- monoclinic hafnium dioxide (P21/c), F_{O}–In_{Hf} complex, O site, CN = 3 (Hf), d_avg = 2.08 Å, M = 1 μB (q = -1), 0 μB (q = -2): HISS (remark: one charge is never the lowest (negative U); it has rearranged away from the named sites; from an extrapolated curve; such values missed their lab check) relaxation energy (charge -2, from the geometry of charge -1) 1.88 eV
- diamond (carbon), Va_{C}–Va_{C} complex, N↑ − N↓ equivalent to 1 μB at q = +1 and 2 μB at q = 0: HISS (remark: the spin is unsure; such values missed their lab check) relaxation energy (charge +1, from the geometry of charge 0) 0.10 eV, Huang Rhys factor (charge +1, from the geometry of charge 0) 1.3, effective phonon energy (charge +1, along the +1/0 configuration coordinate) 80 meV, relaxation energy (charge 0, from the geometry of charge +1) 0.12 eV, Huang Rhys factor (charge 0, from the geometry of charge +1) 1.3, effective phonon energy (charge 0, along the +1/0 configuration coordinate) 86 meV
- zinc blende ZnS (F-43m), Co_{Zn}, N↑ − N↓ equivalent to 3 μB at q = 0 and 2 μB at q = -1: DD-r²SCAN (remark: such values missed their lab check) relaxation energy (charge 0, from the geometry of charge -1) 0.28 eV, Huang Rhys factor (charge 0, from the geometry of charge -1) 12, effective phonon energy (charge 0, along the 0/-1 configuration coordinate) 20 meV, relaxation energy (charge -1, from the geometry of charge 0) 0.27 eV, Huang Rhys factor (charge -1, from the geometry of charge 0) 11, effective phonon energy (charge -1, along the 0/-1 configuration coordinate) 19 meV
- 4H-silicon carbide, Mg_{Si}–H_{i} complex, k-type Si site, M = 2 μB (q = +1), M = 1 μB (q = 0), metastable structure at q = +1: DFT (r2SCAN) (remark: one charge would lose its carrier to a band; such values missed their lab check) relaxation energy (charge +1, from the geometry of charge 0) 0.18 eV, Huang Rhys factor (charge +1, from the geometry of charge 0) 3.0, effective phonon energy (charge +1, along the +1/0 configuration coordinate) 39 meV, relaxation energy (charge 0, from the geometry of charge +1) 0.19 eV, Huang Rhys factor (charge 0, from the geometry of charge +1) 3.2, effective phonon energy (charge 0, along the +1/0 configuration coordinate) 43 meV
- monoclinic IGZO (P2/m), Hf_{In}–O_{i} complex, cations ordered, In site, first shell of 6 O with mean distance 2.19 Å, m_tot = 1 μB at q = +2 and 0 μB at q = +1: HISS (remark: such values missed their lab check) relaxation energy (charge +2, from the geometry of charge +1) 1.48 eV, Huang Rhys factor (charge +2, from the geometry of charge +1) 48, effective phonon energy (charge +2, along the +2/+1 configuration coordinate) 28 meV, relaxation energy (charge +1, from the geometry of charge +2) 1.69 eV, Huang Rhys factor (charge +1, from the geometry of charge +2) 49, effective phonon energy (charge +1, along the +2/+1 configuration coordinate) 31 meV
- wurtzite gallium(III) nitride (P63mc), Li_{Ga}–Sc_{Ga} complex, N↑ − N↓ equivalent to 3 μB at q = +1 and 2 μB at q = 0: DD-r²SCAN (remark: the same atoms are lower as another defect; the spin is unsure; from an extrapolated curve; such values missed their lab check) relaxation energy (charge +1, from the geometry of charge 0) 0.63 eV, Huang Rhys factor (charge +1, from the geometry of charge 0) 16
- bixbyite In2O3 (Ia-3), C on O's site, net spin 0 μB at charge +6 and 1 μB at charge +5: HISS (remark: it has rearranged away from the named sites; one charge is never the lowest (negative U); an unsure charge correction; from an extrapolated curve; such values missed their lab check) relaxation energy (charge +5, from the geometry of charge +6) 0.78 eV, Huang Rhys factor (charge +5, from the geometry of charge +6) 33
- h-boron nitride, Ce_{B}: r²SCAN+rVV10 with HSE06 band edges (remark: not checked against measurements) relaxation energy (electron capture at charge +1) 0.42 eV, mean phonon energy (electron capture at charge +1) 115 meV, lower bound on the Huang Rhys factor (electron capture at charge +1) 3.6, classical barrier to nonradiative capture (electron capture at charge +1) 3.91 eV
- wurtzite aluminum nitride (P63mc), Au_{Al}, N↑ − N↓ equivalent to 1 μB at q = -1 and 0 μB at q = -2: DD-r²SCAN (remark: such values missed their lab check) relaxation energy (charge -1, from the geometry of charge -2) 0.69 eV, Huang Rhys factor (charge -1, from the geometry of charge -2) 23, effective phonon energy (charge -1, along the -1/-2 configuration coordinate) 23 meV, relaxation energy (charge -2, from the geometry of charge -1) 0.75 eV, Huang Rhys factor (charge -2, from the geometry of charge -1) 27, effective phonon energy (charge -2, along the -1/-2 configuration coordinate) 22 meV
- alpha-quartz silicon dioxide (P3221), Ge_{Si}–H_{i} complex, N↑ − N↓ equivalent to 0 μB at q = +1 and 1 μB at q = 0: DFT (r2SCAN) (remark: it has rearranged away from the named sites; one charge is never the lowest (negative U); from an extrapolated curve; such values missed their lab check) relaxation energy (charge 0, from the geometry of charge +1) 3.42 eV
- β-gallia (C2/m), Zn_{Ga}, 4-fold O-coordinated Ga site, mean distance 1.84 Å, total magnetic moment 2 μB for q = +1 and 1 μB for q = 0, metastable configuration for q = 0: DD-r²SCAN (remark: such values missed their lab check) relaxation energy (charge +1, from the geometry of charge 0) 1.19 eV, Huang Rhys factor (charge +1, from the geometry of charge 0) 31, effective phonon energy (charge +1, along the +1/0 configuration coordinate) 32 meV, relaxation energy (charge 0, from the geometry of charge +1) 1.44 eV, Huang Rhys factor (charge 0, from the geometry of charge +1) 34, effective phonon energy (charge 0, along the +1/0 configuration coordinate) 38 meV
- hexagonal La2O3 (P-3m1), Sn on La's site, net spin 0 μB at charge +1 and 1 μB at charge 0, in a metastable form at charge 0: HISS (remark: one charge is never the lowest (negative U); such values missed their lab check) relaxation energy (charge +1, from the geometry of charge 0) 2.41 eV
- zinc-blende GaAs (F-43m), O on As's site next to a vacancy of As, net spin 0 μB at charge 0 and 1 μB at charge -1: DFT (r2SCAN) (remark: one charge is never the lowest (negative U); the same atoms are lower as another defect; such values missed their lab check) relaxation energy (charge 0, from the geometry of charge -1) 0.32 eV, Huang Rhys factor (charge 0, from the geometry of charge -1) 25, effective phonon energy (charge 0, along the 0/-1 configuration coordinate) 12 meV, relaxation energy (charge -1, from the geometry of charge 0) 0.30 eV, Huang Rhys factor (charge -1, from the geometry of charge 0) 23, effective phonon energy (charge -1, along the 0/-1 configuration coordinate) 13 meV
- cubic yttrium(III) oxide (Ia-3), Zn_{Y}, Y site, CN = 6 (O), d_avg = 2.28 Å, M = 1 μB (q = 0), 0 μB (q = -1): HISS (remark: the same atoms are lower as another defect; such values missed their lab check) relaxation energy (charge 0, from the geometry of charge -1) 1.28 eV, Huang Rhys factor (charge 0, from the geometry of charge -1) 34, effective phonon energy (charge 0, along the 0/-1 configuration coordinate) 33 meV, relaxation energy (charge -1, from the geometry of charge 0) 1.38 eV, Huang Rhys factor (charge -1, from the geometry of charge 0) 35, effective phonon energy (charge -1, along the 0/-1 configuration coordinate) 35 meV
- wurtzite zinc(II) oxide, Ir_{Zn}, N↑ − N↓ equivalent to 0 μB at q = +3 and 1 μB at q = +2: DFT (r2SCAN) (remark: one charge would lose its carrier to a band; such values missed their lab check) relaxation energy (charge +3, from the geometry of charge +2) 0.79 eV, Huang Rhys factor (charge +3, from the geometry of charge +2) 30, effective phonon energy (charge +3, along the +3/+2 configuration coordinate) 21 meV, relaxation energy (charge +2, from the geometry of charge +3) 0.95 eV, Huang Rhys factor (charge +2, from the geometry of charge +3) 34, effective phonon energy (charge +2, along the +3/+2 configuration coordinate) 24 meV
- alpha-aluminium oxide (R-3c), Ge_{Al}–Va_{O} complex, spin-polarized, total moment 0 μB at charge state +3 and 1 μB at charge state +2, not the lowest-energy structure but a metastable one at charge state +3: DD-r²SCAN (remark: one charge is never the lowest (negative U); the pair isn't bound at some charges; such values missed their lab check) relaxation energy (charge +3, from the geometry of charge +2) 1.82 eV, Huang Rhys factor (charge +3, from the geometry of charge +2) 40, effective phonon energy (charge +3, along the +3/+2 configuration coordinate) 40 meV, relaxation energy (charge +2, from the geometry of charge +3) 1.86 eV, Huang Rhys factor (charge +2, from the geometry of charge +3) 40, effective phonon energy (charge +2, along the +3/+2 configuration coordinate) 40 meV